Computed values

| Crystal | Symmetry | Functional | Compression modulus [GPa] |
|---|---|---|---|
| Co5Rh | P-62m | PBEsol | 241 |
| Pd2IrLa3Mg3 | P-62m | PET-OMat-S (machine-learned potential) | 63 |
| SnNbAs | P4/nmm | PBEsol | 129 |
| GaInCu2Se2Te2 | C2 | SevenNet-l3i5 (machine-learned potential) | 52 |
| MgFe2MnN | P4/mmm | SOGGA | 202 |
| Co4Zr3Ge2Si2 | Immm | PBEsol | 187 |
| NaScRuH6 | F-43m | SevenNet-0 (machine-learned potential) | 71 |
| SbSeCl | P63mc | r²SCAN+D3(BJ) | 26 |